First-principles data

Compound	System	Method	Remark	Average M–OH bond length for surface OH coordinated to 3 cations [Å]	Mean Bader charge of surface μ_3-OH [e]
free-standing (0001) film of 4 cation layers cut from hexagonal (P-3m1) La2O3	orientation referred to a 3.9 Å × 3.9 Å × 6.1 Å cell, 2×2 periodic cell, after adsorption of 1 H2O per 53 Å² on each face	r2SCAN+rVV10	not checked against measurements; it may have no barrier to the lower form; only metastable	2.62	-0.78